Simulation summary

Q: What does HSE06 on r²SCAN geometries give for interstitial Pt in amorphous Si3N4 (energetically preferred site of each cell, arithmetic mean over cells) (remark: not checked against measurements; a learned potential made the glass; the guest binds to a flaw of the glass in some cells)?
A: The (0/2+) CTL above the VBM is 1.29 eV.

Task: estimate the HSE result for the K_Mg defect in magnesia (Fm-3m, no. 225) (remark: a charge may not be stable; the host's gap may be too narrow; not checked against measurements).
Answer: (0/+) CTL above the VBM 0.06 eV and (0/+) CTL below the CBM 6.47 eV

Q: What does r²SCAN give for the Zn_Al–H_i center in alpha-aluminium oxide (spin magnetic moments of 1 and 0 μB in charge states +1 and 0, respectively) (remark: this method missed its lab check)?
A: The (0/+) CTL above the VBM is 0.19 eV and the (0/+) CTL below the CBM is 6.96 eV.

Q: What does DD-PBE0 on r²SCAN geometries give for interstitial Rh in amorphous TiSi2O6 (energetically preferred site of each cell, arithmetic mean over cells) (remark: not checked against measurements; a learned potential made the glass)?
A: The (2+/3+) CTL above the VBM is 2.56 eV, the (+/2+) CTL above the VBM is 3.18 eV, the (0/+) CTL above the VBM is 4.93 eV and the (−/0) CTL above the VBM is 5.60 eV.

Q: What does r²SCAN give for the Ca_Hf–V_O center in monoclinic hafnium dioxide (P2_1/c, no. 14) (most favourable atomic arrangement for each defect charge) (remark: its two charges lie on unlike sites or axes; not checked against measurements)?
A: The (2−/−) CTL above the VBM is 4.19 eV, the pressure coefficient of ε(-1/-2) − E_V is 4 meV/GPa and the shift per unit pressure of the (-1/-2) trap depth measured from the conduction band edge, E_C − E_T is 2 meV/GPa.

Task: estimate the r²SCAN with HSE06 band edges result for the B_O defect in cubic scandium(III) oxide (Ia-3, no. 206) (remark: the host's gap may be too narrow).
Answer: (0/2+) CTL above the VBM 4.05 eV and (0/2+) CTL below the CBM 1.64 eV

Q: What does r²SCAN give for the Cl_O defect in cubic yttrium(III) oxide (Ia-3, no. 206) (spin magnetic moments of 0 and 1 μB in charge states +1 and 0, respectively) (remark: this method missed its lab check)?
A: The (0/+) CTL above the VBM is 4.10 eV and the (0/+) CTL below the CBM is 0.58 eV.

Q: What does dielectric-dependent range-separated hybrid r²SCAN give for Se on S's site in free-standing monolayer SnS (puckered) (remark: the defect holds the carrier little better than the perfect sheet does; one charge is never the lowest in HSE06 (negative U); such values missed their lab check)?
A: The (0/+) CTL above the VBM is 0.27 eV, the (0/+) CTL below the CBM is 2.82 eV and the charge-state transition energy E(+1/0) on the absolute vacuum scale is -5.41 eV.

Q: What does r²SCAN give for the As_N defect in wurtzite aluminium nitride (spin magnetic moments of 1 and 0 μB in charge states +1 and 0, respectively) (remark: this method missed its lab check)?
A: The (0/+) CTL above the VBM is 0.76 eV and the (0/+) CTL below the CBM is 4.15 eV.

Task: estimate the DD-RSH-CAM result for Co on B's site in Al7BN8 (Cm) (an ordered alloy) (remark: less sure for a partly filled d or f shell; a charge may not be stable; this method missed its lab check).
Answer: (+/2+) CTL above the VBM 0.23 eV, (+/2+) CTL below the CBM 5.67 eV, (0/+) CTL above the VBM 0.31 eV and (0/+) CTL below the CBM 5.59 eV

Task: estimate the DD-r²SCAN result for Tc on Ge's site in rutile GeO2 (P42/mnm) (net spin 3 μB at charge 0 and 2 μB at charge -1).
Answer: (−/0) CTL above the VBM 4.21 eV and (−/0) CTL below the CBM 0.79 eV

Task: estimate the r²SCAN with HSE06 band edges result for the Pt_i defect in ordered Hf0.5Zr0.5O2 (P-1, no. 2) (chemically ordered alloy) (remark: a lower state may be missing; spin-orbit coupling matters here, and is left out; less sure for a partly filled d or f shell; an unsure finite-size correction; the host's gap may be too narrow).
Answer: (2+/4+) CTL above the VBM 0.84 eV and (2+/4+) CTL below the CBM 4.54 eV

Task: estimate the PBEsol on r²SCAN geometries result for interstitial Rh in amorphous Si2N2O (energetically preferred site of each cell, arithmetic mean over cells) (remark: not checked against measurements; a learned potential made the glass; the guest binds to a flaw of the glass in some cells).
Answer: (−/0) CTL above the VBM 1.33 eV

Task: estimate the HSE result for the Nb_Zn defect in ordered Mg0.25Zn0.75Se (P-43m, no. 215) (chemically ordered alloy) (remark: less sure for a partly filled d or f shell; the host's gap may be too narrow).
Answer: (+/2+) CTL above the VBM 0.63 eV, (+/2+) CTL below the CBM 2.01 eV, (0/+) CTL above the VBM 2.32 eV and (0/+) CTL below the CBM 0.32 eV

Task: estimate the DD-r²SCAN result for the Mg_In–Zr_In center in c-indium sesquioxide (most favourable atomic arrangement for each defect charge) (remark: not checked against measurements).
Answer: (0/+) CTL above the VBM 0.90 eV, pressure coefficient of ε(+1/0) − E_V -10 meV/GPa and shift per unit pressure of the (+1/0) trap depth measured from the conduction band edge, E_C − E_T 46 meV/GPa

Q: What does DD-r²SCAN give for the Al_Ga–N_i center in wurtzite gallium(III) nitride (P6_3mc, no. 186) (most favourable atomic arrangement for each defect charge) (remark: not checked against measurements)?
A: The (0/+) CTL above the VBM is 2.18 eV, the pressure coefficient of ε(+1/0) − E_V is -13 meV/GPa and the shift per unit pressure of the (+1/0) trap depth measured from the conduction band edge, E_C − E_T is 51 meV/GPa.

Q: What does r²SCAN+rVV10 on r²SCAN geometries give for an extra Ti atom in hydrogenated amorphous silicon carbonitride (SiCN:H) with 21% H (mean over cells' lowest sites) (remark: not checked against measurements; the glass is a bond-switching model; the guest binds to a flaw of the glass in some cells)?
A: The (0/2+) CTL above the VBM is 0.79 eV.

Q: What does r²SCAN give for the Zr_Ga–V_Ga center in beta-gallia (most favourable atomic arrangement for each defect charge) (remark: its two charges lie on unlike sites or axes; not checked against measurements)?
A: The (2−/0) CTL above the VBM is 1.01 eV, the pressure coefficient of ε(0/-2) − E_V is 15 meV/GPa and the shift per unit pressure of the (0/-2) trap depth measured from the conduction band edge, E_C − E_T is 30 meV/GPa.

Q: What does r²SCAN give for the As_Si–H_i center in 4H-carborundum (k-type Si site, M = 1 μB (q = +1), M = 0 μB (q = 0), metastable structure at q = +1) (remark: one charge is never the lowest (negative U); this method missed its lab check)?
A: The (0/+) CTL above the VBM is 0.30 eV and the (0/+) CTL below the CBM is 2.31 eV.

Q: What does DD-r²SCAN give for the Sn_Zn–H_i center in B4 zinc(II) oxide (spin magnetic moments of 1 and 0 μB in charge states +2 and +1, respectively) (remark: one charge is never the lowest (negative U); the pair isn't bound at some charges)?
A: The (+/2+) CTL above the VBM is 1.36 eV and the (+/2+) CTL below the CBM is 1.99 eV.

Task: estimate the r²SCAN+rVV10 with HSE06 band edges result for the Ru_Bi defect in rhombohedral bismuth(III) telluride (remark: spin-orbit coupling matters here, and is left out; less sure for a partly filled d or f shell; a charge may not be stable; this method missed its lab check).
Answer: (0/+) CTL above the VBM 0.13 eV, (0/+) CTL below the CBM 0.71 eV, (−/0) CTL above the VBM 0.35 eV and (−/0) CTL below the CBM 0.49 eV

Q: What does DD-r²SCAN give for the Mg_Ga–O_As center in cubic gallium(III) arsenide (most favourable atomic arrangement for each defect charge)?
A: The (−/0) CTL above the VBM is 1.15 eV, the pressure coefficient of ε(0/-1) − E_V is -14 meV/GPa and the shift per unit pressure of the (0/-1) trap depth measured from the conduction band edge, E_C − E_T is 127 meV/GPa.

Q: What does DD-RSH-CAM give for interstitial Au in rhombohedral YOF (R-3m) (remark: a lower state may be missing; spin-orbit coupling matters here, and is left out; less sure for a partly filled d or f shell; the host's gap may be too wide; this method missed its lab check)?
A: The (+/3+) CTL above the VBM is 2.53 eV and the (+/3+) CTL below the CBM is 6.00 eV.

Q: What does DD-r²SCAN give for the B_Si–C_Si center in β-trisilicon tetranitride (spin-polarized, total moment 2 μB at charge state +1 and 1 μB at charge state 0, not the lowest-energy structure but a metastable one at charge state +1)?
A: The (0/+) CTL above the VBM is 0.90 eV and the (0/+) CTL below the CBM is 6.05 eV.

Task: estimate the r²SCAN with HSE06 band edges result for the Ti_i defect in cubic dysprosium(III) oxide (remark: a lower state may be missing; less sure for a partly filled d or f shell; the host's gap may be too narrow).
Answer: (+/2+) CTL above the VBM 4.01 eV, (+/2+) CTL below the CBM 1.44 eV, (0/+) CTL above the VBM 5.23 eV and (0/+) CTL below the CBM 0.22 eV

Q: What does r²SCAN give for Au on Si's site next to interstitial Cr in diamond cubic Si (Fd-3m) (in its lowest form at each charge) (remark: one charge would lose its carrier to a band)?
A: The (−/0) CTL above the VBM is 0.84 eV, the pressure coefficient of ε(0/-1) − E_V is 2 meV/GPa and the shift per unit pressure of the (0/-1) trap depth measured from the conduction band edge, E_C − E_T is -20 meV/GPa.

Task: estimate the r²SCAN with HSE06 band edges result for P on Ta's site in ferroelectric LiTaO3 (R3c) (remark: the carriers may be the host's own; a charge may not be stable; the host's gap is unsure; the carriers probably lie mostly on the host's atoms).
Answer: (2+/4+) CTL above the VBM 1.58 eV and (2+/4+) CTL below the CBM 3.86 eV

Q: What does PBEsol on r²SCAN geometries give for interstitial Ag in amorphous TiO2 (energetically preferred site of each cell, arithmetic mean over cells) (remark: not checked against measurements; a learned potential made the glass; charge or spin leaves the guest in some cells)?
A: The (+/2+) CTL above the VBM is 0.65 eV.

Q: What does HISS give for Ir on Zr's site in monoclinic ZrO2 (P21/c) (net spin 1 μB at charge -4 and 0 μB at charge -5) (remark: it has rearranged away from the named sites; one charge is never the lowest (negative U); this method missed its lab check)?
A: The (5−/4−) CTL above the VBM is 5.22 eV and the (5−/4−) CTL below the CBM is 0.92 eV.

Task: estimate the DD-RSH-CAM result for the Ti_La defect in rhombohedral lanthanum aluminum oxide (remark: less sure for a partly filled d or f shell; r2SCAN misplaces the host's 4f levels; the host's gap may be too wide; this method missed its lab check).
Answer: (0/+) CTL above the VBM 2.95 eV, (0/+) CTL below the CBM 3.47 eV, (−/0) CTL above the VBM 4.61 eV and (−/0) CTL below the CBM 1.81 eV

Q: What does DD-RSH-CAM give for S on O's site in MgZnO2 (Pmc21) (an ordered alloy, on the 2a site with 2 Mg + 2 Zn neighbours at a mean 1.98 Å) (remark: the host's gap may be too wide)?
A: The (2+/4+) CTL above the VBM is 1.28 eV, the (2+/4+) CTL below the CBM is 4.45 eV, the (0/2+) CTL above the VBM is 1.96 eV and the (0/2+) CTL below the CBM is 3.78 eV.

Task: estimate the PBEsol on r²SCAN geometries result for an extra Y atom in amorphous Si2N2O (mean over cells' lowest sites) (remark: not checked against measurements; a learned potential made the glass; the guest binds to a flaw of the glass in some cells; this method may prefer other sites; a charge between them is left out, as it didn't stay on the guest).
Answer: (+/3+) CTL above the VBM 0.33 eV